Computed values

With Boltzmann equation in r2SCAN, we obtain for BaY2MgO5 (space group Pnma) (temperature: 300) a κ_l,avg at T = 300 K (r²SCAN) of 4.26 W/mK, a smallest eigenvalue of the κ_L tensor at 300 K (r2SCAN-BTE) of 3.91 W/mK, a lattice thermal conductivity anisotropy ratio κ_max/κ_min at 300 K (BTE, r2SCAN) of 1.23, an average phonon linewidth-to-frequency ratio at 300 K from the Boltzmann transport equation with r2SCAN of 2.07 % and a wave-like tunneling fraction of the lattice thermal conductivity at 300 K from the Boltzmann transport equation with r2SCAN of 13.53 %.
Calculations on SrGeSe2 (space group P21/c) (temperature: 300) with Boltzmann equation in r2SCAN yield a κ_l,avg at T = 300 K (r²SCAN) of 2.07 W/mK, a smallest eigenvalue of the κ_L tensor at 300 K (r2SCAN-BTE) of 1.19 W/mK, a lattice thermal conductivity anisotropy ratio κ_max/κ_min at 300 K (BTE, r2SCAN) of 2.42, an average phonon linewidth-to-frequency ratio at 300 K from the Boltzmann transport equation with r2SCAN of 1.73 % and a wave-like tunneling fraction of the lattice thermal conductivity at 300 K from the Boltzmann transport equation with r2SCAN of 6.34 %.